- ordered KTa<sub>0.5</sub>Nb<sub>0.5</sub>O<sub>3</sub> in No. 225: SevenNet-l3i5 (machine-learned potential) bulk modulus 179 GPa